First-principles data

Formula  Space group  System  Functional  Remark  Result
clean (10-10) surface of β-Si3N4  -  O atom (bonded to H and C, and to Si of the surface) of intact adsorbed EtOH, coverage = 0.76/nm2  r2SCAN ΔSCF on r2SCAN+rVV10 geometries  not checked against measurements; a bond of the surface opens  O 1s core-electron binding-energy shift with respect to O bonded to H and C in gaseous C2H5OH 2.99 eV; initial-state part of the O 1s shift (relative to O bonded to H and C in gaseous EtOH) 4.72 eV; final-state (screening) part of the O 1s shift (relative to O bonded to H and C in gaseous EtOH) -1.73 eV
metathesis reaction Ti(C2H5)Cl3 + Zn(C2H5)2 → Ti(C2H5)2Cl2 + Zn(C2H5)Cl in the gas phase  -  -  transition-state theory with Eckart tunneling on PBE0-D3(BJ)//ωB97X-D3(BJ)  not checked against measurements; a lower saddle may exist; overstated, as the saddle lies below the reactants  log10 k at 100 °C (high-pressure limit, k in cm³ molecule⁻¹ s⁻¹) -16.9; log10 k at 200 °C (high-pressure limit, k in cm³ molecule⁻¹ s⁻¹) -16.9; log10 k at 300 °C (high-pressure limit, k in cm³ molecule⁻¹ s⁻¹) -16.8; log10 k at 400 °C (high-pressure limit, k in cm³ molecule⁻¹ s⁻¹) -16.8
step in which adsorbed C2H5 and adsorbed O react to give adsorbed CH3CH and adsorbed OH on Rh(100)  -  -  harmonic transition-state theory on optB88-vdW//rev-vdW-DF2  the same calculation in rev-vdW-DF2 missed its lab check on barriers  log10 of the site-normalized forward rate constant in s⁻¹ at unit coverages, 200 °C 4.0; log10 of the site-normalized forward rate constant in s⁻¹ at unit coverages, 300 °C 5.4; log10 of the site-normalized forward rate constant in s⁻¹ at unit coverages, 400 °C 6.4; log₁₀(k_−1/s⁻¹), reverse step, per site with θ = 1 for each reacting adsorbate, T = 300 °C 3.3
diffusion of the interstitial H along the (101)[010] symmetric tilt grain boundary in θ-CuAl2  -  -  RPBE  not checked against measurements; a lower structure of the clean boundary exists  segregation energy relative to the same defect in bulk CuAl2 (negative = favourable) -0.06 eV
a-In-Ga-O (cation ratio In:Ga = 1:1)  -  In atom (bonded to 5 O; 3.85 Å from the defect) at interstitial H (charge -1; as a hydroxyl; nearest metals In at 2.4 Å, Ga at 2.6 Å, In at 2.8 Å, Ga at 3.1 Å and Ga at 3.3 Å)  r²SCAN  such values missed their lab check, which had only other elements; a learned potential made the glass; metals trap two of the electrons, and in HSE06 such forms are almost never as stable as charge +1  ¹¹⁵In C_Q 196 MHz; η (EFG) 0.42
ordered Hf0.5Zr0.5O2  #7  H interstitial next to W on the Hf site, total magnetic moment 1 μB for q = +2 and 2 μB for q = +1, metastable configuration at q = +1  r2SCAN + one-dimensional multiphonon theory with HSE06 coupling  the pair isn't bound at some charges; from an extrapolated curve; other routes probably dominate; such values missed their lab check badly, and real capture can be far faster  electron capture cross section by direct multiphonon emission at 300 K for the defect in charge state +2 2.9e-17 cm²
orthorhombic Pca2_1 HfO2 with Y and Gd on 6.25% and 6.25% of the cation sites and compensating V_O on 3.12% of the O sites  -  0 GPa, one Hf28Y2Gd2O62 quasirandom supercell, spatially uniform +P to −P switching, cross-plane oxygen motion through Pbcm  r2SCAN+rVV10  -  mean anion displacement relative to the cations 0.753 Å; path-averaged Z* per anion -2.02 e
monoclinic hafnium oxide  #14  Zr on the Hf site next to W on the Hf site, charge 0, spin 1, about C1 symmetry, nucleus: Hf with 7 O at 2.04 to 2.24 Å, 3.4 Å from the atom with the most spin  PBEsol on HSE06 geometries  hardly checked against measurements for such a metal; the isotropic part lacks core polarization  isotropic hyperfine coupling constant of ¹⁷⁷Hf 7.38 MHz; axial part (A∥ − A_iso)/2 of the ¹⁷⁷Hf hyperfine tensor 0.21 MHz
metathesis reaction SiH2(CH3)2 + BH3 → SiH3CH3 + BH2CH3 in the gas phase  -  -  transition-state theory with Eckart tunneling on ωB97M-V//ωB97X-D3(BJ)  not checked against measurements  log10 k at 100 °C (high-pressure limit, k in cm³ molecule⁻¹ s⁻¹) -20.9; log10 k at 200 °C (high-pressure limit, k in cm³ molecule⁻¹ s⁻¹) -19.3; log10 k at 300 °C (high-pressure limit, k in cm³ molecule⁻¹ s⁻¹) -18.3; log10 k at 400 °C (high-pressure limit, k in cm³ molecule⁻¹ s⁻¹) -17.5
electron-impact fragmentation of TiCl3(NCO) gas into the positive ion TiCl3⁺ and the negative ion NCO⁻  -  -  CCSD(T)//ωB97X-D3(BJ)  not checked against measurements; some of this molecule's thresholds have a large triples correction  thermochemical threshold at 0 K 9.47 eV
F⁻-induced Si–O bond scission in the SiO2 model cluster Si(OSiH3)(OH)2-OSiH3 in water  -  associative path, 1 extra explicit water, 1 M etchant  ωB97M-V/SMD//B3LYP-D4  this method missed its lab check; with so few waters the barrier may be far off  overall free-energy barrier ΔG‡ (25 °C, largest climb from the reactants or any earlier minimum) 45.7 kJ mol⁻¹; lg(k/s⁻¹) per bond from Eyring theory at 25 °C and c(etchant) = 1 mol/L 4.8; log10 k_Eyring (second order, per bond, k in L mol⁻¹ s⁻¹, dilute limit, 25 °C) 7.7
cleavage of the Si–Si bond in the Si cluster model SiH(SiH3)2-SiH3 by HF in water  -  associative path, 1 extra explicit water, 1 M etchant  DLPNO-CCSD(T)/CBS//B3LYP-D4 plus ωB97M-V/SMD solvation  this method missed its lab check  Gibbs free energy of the reactant complex relative to the separated reactants at 25 °C 27.1 kJ mol⁻¹; first transition-state free energy with respect to infinitely separated reactants (silicon–fluorine bond formation and hydrogen transfer, 25 °C) 171.1 kJ mol⁻¹; Gibbs free energy change for forming the intermediate adduct from the separated reactants at 25 °C 164.5 kJ mol⁻¹; TS2 free energy referenced to the infinitely separated reactants (Si–Si bond rupture and H transfer, 25 °C) 178.5 kJ mol⁻¹; Gibbs energy ΔG of the post-reactive complex relative to the reactants at infinite separation (25 °C) -35.2 kJ mol⁻¹
GaSb (F-43m) with Be replacing 1.56% of the Ga atoms (2.7×10²⁰ cm⁻³)  -  neutral dopants in a periodic supercell, lattice constants fixed at the undoped r2SCAN+rVV10 values, without SOC  LAK on r2SCAN geometries  not checked against measurements  Fermi velocity relative to that of the undoped band, corrected for supercell zone folding 0.99; unfolded spectral weight at the Fermi level 99 %; Be character of the band at the Fermi surface 0.4 %; projected weight of the undoped band on the atom to be replaced, at the Fermi surface 0.4 %
non-crystalline HfO2 layer over a non-crystalline InGaZnO4 underlayer  -  Hf atom (bonded to 6 O at 2.03 to 2.22 Å; bonded to the added O; 0.6 Å into the amorphous HfO2 from the interface) at interstitial O (charge -2; 1.1 Å into the amorphous InGaZnO4 from the interface) in a stack  HSE06 ΔSCF  atoms' shifts narrowly missed their lab check; one small model of the interface; includes a wider rearrangement of the stack; atoms move off their sites; the frozen core made Hf's shifts 21% too large in test molecules  Hf 4f XPS peak shift toward higher binding energy from the average position inside the amorphous HfO2 before the defect is introduced -0.49 eV
(10-10) surface of fluorinated wurtzite-type ZnO, 11.9 F atoms/nm²  -  ligand transfer F* + Ga(NMe2)3 → NMe2* + GaF(NMe2)2, which hands NMe2 to a top Zn atom (originally bonded to 4 F and 1 O), A = 1.34 nm² per surface cell  r2SCAN+rVV10  not checked against measurements; the surface is metastable, as it has a lower form  adsorption energy of the unreacted molecule (negative = exothermic) -2.48 eV; ΔEr from isolated reactants to desorbed products -0.72 eV
hafnium  #194  Re diffusion via vacancies, replacing hafnium, with a hafnium-site vacancy as its partner  RPBE on r2SCAN geometries  not checked against measurements  migration barrier within the (001) plane 0.92 eV; upper-bound activation energy for migration in three dimensions 1.02 eV; highest saddle-point energy for solute jumps, relative to the most stable solute–vacancy pair 0.92 eV; Eb(solute–vacancy), with Eb > 0 for attraction 0.17 eV
platinum  #225  fully relaxed (110)[1-10] shear deformation  RPBE  the same calculation in r2SCAN missed its lab check; sensitive to the electronic smearing; in r2SCAN an instability sets in before the peak  ideal shear strength (first maximum of the true stress) 3.69 GPa
hafnium nitride  #225  substrate-free layer, 1.69 nm thick, parallel to the (111) plane, 13 atomic planes, both outermost planes Hf, [1-21] transport at 300 K  RPBE on rescaled r2SCAN geometries  not checked against measurements; functionals differ widely on its moments; another spin state competes  ballistic conductance per unit width G/W 14.0 G₀/nm; ballistic electrical conductance divided by cross-section area 0.637 ×10¹⁵ S/m²; (G_bal/A)/(G_bal/A)_bulk 0.561; σ/σ_bulk (same constant τ) 0.292; G↑/(G↑ + G↓) in the ballistic limit (↑ = majority spin) 44 %
the aqueous cleavage of the Si-N bond of Si(OH)3-NHBH2 (a cluster model of SiBN) by water (helped by H3PO4)  -  3 further explicit waters, etchant at 1 mol/L, direct path with no adduct  LC-ωPBE-D3(BJ)/SMD//B3LYP-D4  this method missed its lab check  Gibbs free energy of the reactant complex relative to the separated reactants at 25 °C 16.4 kJ mol⁻¹
clean GaN(11-20) surface  -  reaction Zn(C2H5)2(g) → ZnC2H5* + C2H5* (dissociative adsorption; ZnC2H5 goes to the N atom and C2H5 to the Ga atom) at two bonded surface atoms (bare Ga and bare N), lateral cell size 1.14 nm²  HSE06-D3(BJ)//r2SCAN+rVV10  not checked against measurements  energy of adsorption of the unreacted species (exothermic taken as negative) -1.55 eV; relative energy of the product (non-interacting reactants taken as zero) -2.22 eV
ZnO in the NaCl (B1) structure with 8.33% scandium on the metal sites and compensating metal vacancies on 4.17% of them  -  no applied stress, one SQS realization with cell contents Zn42Sc4O48  r²SCAN  -  lattice parameter a 4.281 Å
monoclinic zirconia  #14  Sc on the Zr site next to F on the O site, charge +1, spin 1/2, on the O site with 3 Zr at a mean 2.09 Å, about C1 symmetry, nucleus: O with 3 Zr at 2.04 to 2.22 Å, 2.69 Å from the atom with the most spin  PBEsol on HSE06 geometries  -  Fermi contact hyperfine coupling a_iso of ¹⁷O -7.24 MHz; anisotropic ¹⁷O hyperfine coupling constant b (A∥ = a + 2b) -14.3 MHz; oxygen-17 quadrupole coupling constant (QCC) -1.69 MHz; net spin within the atom's Voronoi cell 0.092 electrons
ordered Sc0.125Al0.875N  #8  Pb on the Sc site, chemically ordered alloy  HSE  -  dNN(Pb–N) at q = +1 2.08 Å; off-centre displacement of the Pb atom at charge +1 0.04 Å; dNN(Pb–N) at q = 0 2.19 Å; off-centre displacement of the Pb atom at charge 0 0.12 Å; dNN(Pb–N) at q = -1 2.23 Å; off-centre displacement of the Pb atom at charge -1 0.20 Å
Ti  P63/mmc  triangular 10-atom Ti island on the (0001) surface, unreconstructed, one layer high on the crystal's own sites, 6×6 cell, bounded by A steps (square microfacets)  GGA-PBEsol  -  work function φ 3.8 eV
a-In-Zn-O (cation ratio In:Zn = 1:1)  -  O atom (bonded to 3 In and 1 Zn; 3.02 Å from the defect) at interstitial H (charge -1; as a hydroxyl; nearest metals Zn at 2.5 Å, Zn at 2.5 Å, In at 2.6 Å, In at 2.9 Å and In at 3.1 Å)  r²SCAN  not checked against measurements; a learned potential made the glass; it may ionize in a larger cell; metals trap two of the electrons, and in HSE06 such forms are almost never as stable as charge +1; includes a lasting rearrangement of the glass; without the cell's charged background, about 0.2 eV higher per unit of positive charge; with the core hole its sign may differ  initial-state contribution to the O 1s binding energy shift from the average over O atoms in the defect-free film 0.47 eV; defect-induced initial-state shift in the O 1s binding energy of the same atom -0.06 eV
tetragonal rutile tin dioxide  -  Mg interstitial, +2 charge state, 1 × 10²⁰ defects per cm³, excluding phonon scattering by free carriers  r2SCAN + T-matrix and Boltzmann transport  this method missed its lab check on dopants that give free carriers; the defect's scattering is probably a little low  average rate of phonon scattering by defects at 1.5 THz 2.3 ns⁻¹; average rate of phonon scattering by defects at 2 THz 8.9 ns⁻¹; average rate of phonon scattering by defects at 3 THz 81 ns⁻¹; average rate of phonon scattering by defects at 4 THz 94 ns⁻¹; average rate of phonon scattering by defects at 6 THz 110 ns⁻¹; average rate of phonon scattering by defects at 8 THz 130 ns⁻¹
free-standing (100) slab of polar orthorhombic (Pca21) Hf0.5Zr0.5O2 with 6 cation layers  -  polar along c, Hf and Zr alternating plane by plane, 1×2 supercell, clean, 2 Dy replacing Hf and 1 missing O per 51 Å² cell, dopants placed in the subsurface cation layer of the face that had the lower vacuum level prior to doping  one-shot HSE06 on r2SCAN+rVV10 orbitals and geometries  not checked against measurements; the doped film is only metastable; the k-mesh can miss a band edge; 4f levels left out  IE on the side of the slab with the higher vacuum level before doping 8.36 eV; ionisation energy at the face with the lower vacuum level before doping 7.79 eV; electron affinity on the side that had the higher vacuum level in the undoped film 3.47 eV; χ, face with the lower vacuum level pre-doping 2.90 eV; calculated band gap (counting any surface states) 4.9 eV
a-Ga-Zn-O (cation ratio Ga:Zn = 1:1)  -  H atom (of a hydroxyl; nearest O at 0.976 and 2.13 Å; its O has Ga at 1.95 Å (which has 5 O), Zn at 2.07 Å (5 O)) at an O vacancy holding two H (charge +2; as one H on metal and a hydroxyl; the missing O was bonded to 2 Ga and 1 Zn; nearest metals Ga at 1.5 Å, Zn at 2.4 Å, Ga at 2.5 Å, Zn at 3.1 Å and Zn at 3.3 Å)  r²SCAN  such values missed their lab check, which had only other elements; a learned potential made the glass  NQCC C_Q for ²H 0.266 MHz; η (EFG) 0.07
dissociation of adsorbed CH3CH2I into adsorbed CH2CH2I and H on Ir(111) with 1.9 preadsorbed Cp ligands per nm²  -  lateral cell area: 1.61 nm²  optB88-vdW//rev-vdW-DF2  the same calculation in rev-vdW-DF2 missed its lab check on clean surfaces' barriers; the layer has a lower arrangement that the search missed; further bonds break past the saddle  transition-state energy relative to the adsorbed reactant 0.34 eV; transition-state energy relative to the separately adsorbed products 0.44 eV
diplatinum silicide(001) slab  #139  17.9 Å slab model cleaved between layers separated by 1.49 Å to expose silicon and platinum on opposite faces, atomic positions optimized in the 1×1 cell  r²SCAN  -  work function φ (on the side cut with Si outermost) 4.9 eV; work function φ (on the side cut with Pt outermost) 5.5 eV
perovskite CaTiO3 with 6 Sr for Ca and 6 Zr for Ti in 8 formula units  -  one quasi-random cell, stress-free, space group P1  r2SCAN+rVV10  not checked against measurements  average distance from Ti to its bonded neighbors 1.947 Å; minimum bond length around Ti 1.822 Å; effective coordination number of Ti 5.3; Δr_max(Ti) from the ideal site 0.18 Å; Δr_max(O) from the ideal site 0.63 Å
niobium disilicide  #180  C40 structure, (11-20)[0001] shear, all other stress components relaxed  RPBE  past the first instability in r2SCAN  shear stress based on instantaneous area at a shear strain γ of 21% 21.0 GPa; shear stress based on instantaneous area at a shear strain γ of 21.4% 20.9 GPa; shear stress based on instantaneous area at a shear strain γ of 21.9% 20.1 GPa; shear stress based on instantaneous area at a shear strain γ of 22.8% 9.46 GPa; shear stress based on instantaneous area at a shear strain γ of 24.5% 7.36 GPa